Calculated properties

Task: estimate the LDA result for (V + N)-doped rutile TiO2 (16-f.u. cell, 1 Ti replaced with V, 1 O replaced with N) (lowest arrangement found, stress-free, space group Cm, the ideal rutile cell's axes a ≤ b) (remark: not checked against measurements; the cell is polar, so this may be a frozen ferroelectric's response; undoped rutile TiO2 comes out much too soft; includes local shifts around the defects).
Answer: ionic polarization calculated from formal charges 11.5 μC/cm²

Task: estimate the PBEsol result for SrTiO3 (perovskite, 8 f.u. cell, 1 Ba in place of Sr, 1 Hf in place of Ti) (one quasi-random cell, stress-free, space group R3, pseudocubic axes a ≤ b ≤ c) (remark: the same calculation in PBEsol on the r2SCAN+rVV10 structure missed its lab check).
Answer: ε∞ along a 5.78, optical dielectric constant along the b axis 5.78 and c-axis electronic dielectric constant 5.78

Task: estimate the HSE06 result for the Si_Zr-C_O complex in baddeleyite (O2Zr) (charge +1, spin 1/2, on the O site with 4 Zr at a mean 2.21 Å, about C1 symmetry, nucleus: O with 3 Zr at 2.06 to 2.18 Å, 2.86 Å from the atom with the most spin) (remark: this charge is never the stable one).
Answer: site-projected net spin of p character (PAW sphere) 0.006 electrons

Q: What does r²SCAN on r²SCAN+rVV10 geometries give for an F atom (bonded to C, and to Hf of the surface) of intact adsorbed CF2 on amorphous HfO2 with 6.7 OH groups/nm² (coverage 0.84 per nm²) (remark: one small patch, and a learned potential made the glass; partly dissociated, with a bond stretched by over 18%; at best metastable, as a reacted form is lower; a bond of the surface opens)?
A: The F Bader charge (ground state) is -0.65 e, the Bader charge on F in the core-hole state, including the charge of the hole is 0.02 e and the Bader electrons gained by the adsorbate upon core-hole creation (overestimates the charge transfer) is 0.30.

Task: estimate the RPBE//rev-vdW-DF2 result for the decomposition of Si3H8* to SiH3SiH2* + SiH3* on Cl-covered Co/Si-terminated CoSi(100) at 8.5 Cl/nm² (1.17 nm² cell) (remark: not checked against measurements; the surface itself rearranges; it may split as it lands; the layer rearranges into a higher form than its reference, and a lower one may exist).
Answer: reaction energy relative to isolated adsorbed species, without coadsorbate interactions 2.91 eV

Task: estimate the r²SCAN+rVV10 result for the reaction AsH2C(CH3)3(g) + Cl* → AsHC(CH3)3* + HCl(g) (exchange with a surface group; the molecule's H atom bonds to the surface group's Cl atom, and the rest of the molecule stays on the surface) at a surface In atom on InP (110) surface, otherwise clean (a neighbouring P bears H, 1.47 nm² cell) (remark: not checked against measurements).
Answer: adsorption energy before reaction (negative if bound) -1.05 eV and reaction energy from separated reactants to separated products 0.70 eV

Task: estimate the HSE06-D3//r²SCAN+rVV10 result for iPrOH adsorbed on α-cristobalite SiO2(101) with 4.9 F per nm² (coverage 0.61 per nm², intact) (remark: not checked against measurements).
Answer: ΔE_ads (negative means binding) -0.48 eV

Q: What does RPBE//r²SCAN+rVV10 give for the reaction 1/2 N2(g) → N(surface) on initially bare CoSi2(111), ending in a Si-Co-Si trilayer, after adsorbing 0.9 N per nm² (1.10 nm² cell) (remark: not checked against measurements; a rebuilt layer, which a real surface needn't reach; r2SCAN+rVV10's magnetism here may be an artefact)?
A: The coverage-averaged reaction energy, 0 → this coverage is 0.38 eV.

Task: estimate the HSE06 result for C on B's site next to C on N's site in BN (F-43m) (in its lowest form at each charge) (remark: not checked against measurements).
Answer: relaxation volume of the defect with charge +1, electron chemical potential at the VBM 0.6 Å^3, trace of the relaxation volume tensor for q = +1, EF at the CBM 1.2 Å^3, lowest (most negative or least positive) strain derivative of the formation energy among defect orientations, (001) biaxial tension, charge state +1, Fermi level at the valence band maximum -59 meV/%, (dE_f/dε_∥)_max over orientations, (001) biaxial strain, tension positive, q = +1, EF = E_VBM -8 meV/%, dE_f/dε for uniaxial stress ∥ [110] (ε > 0 in tension, q = +1, EF = E_VBM, min. over orientations) -31 meV/% and maximum strain derivative of the defect formation energy over orientations, uniaxial tension along [110], charge state +1, Fermi level at the VBM 10 meV/%

Q: What does r2SCAN give for a Zn atom (bonded to 4 O; to 5 O without the defect; 3.02 Å from the defect) at an O vacancy (charge +2; the missing O was bonded to 2 In and 2 Zn; nearest metals In at 2.3 Å, In at 2.6 Å, Zn at 2.7 Å, Zn at 3.0 Å and Zn at 3.1 Å) in amorphous In-Ga-Zn oxide (In:Ga:Zn = 2:1:3) (remark: such values missed their lab check; a learned potential made the glass)?
A: The ⁶⁷Zn NMR quadrupolar coupling parameter C_Q is -16.1 MHz and the EFG tensor asymmetry is 0.41.

Task: estimate the r²SCAN on r²SCAN+rVV10 geometries result for a C atom (in CH3; bonded to 3 H, and to Ge of the surface) of reacted AlMe2(OiPr) (split into C4H10AlClO (with Cl from the slab, with no bond to the surface) and CH3 (on Ge)) on Si0.5Ge0.5(100)-(2×1) with the dangling bond of every dimer atom saturated by one Cl (coverage 0.82 per nm²) (remark: one random arrangement of the alloy; other products may be lower).
Answer: C Bader charge (ground state) -0.47 e, Bader charge on C in the core-hole state, including the charge of the hole -1.24 e and Bader electrons gained by the adsorbate upon core-hole creation (overestimates the charge transfer) 0.48

Q: What does r2SCAN give for an O atom (bonded to 2 Ga and 1 Zn; 2.66 Å from the defect) at interstitial H (charge -1; as H on metal; nearest metals Zn at 1.6 Å, Ga at 1.8 Å, Ga at 2.9 Å, Zn at 3.1 Å and Zn at 3.2 Å) in a-GaZnO (Ga:Zn = 2:1) (remark: such values missed their lab check; a learned potential made the glass; usually not the lowest form at this charge)?
A: The C_Q (e²qQ/h) of ¹⁷O is 5.15 MHz and the EFG tensor asymmetry is 0.71.